compound; space group; functional; remark; alloy formation enthalpy from the Imma parent compounds SnGe2 and PbGe2 [meV atom⁻¹]
SnPb3Ge8; Cm; HSE; doubtful; 8.653